Simulation summary

When Hf substituting for Y (next to 2 Pt, 1 S and 3 Se) in Y4PtSe2S (P2/m) (1 in 16) is calculated with PET-OMAD-S (machine-learned potential), the substitution energy is 1.27 eV.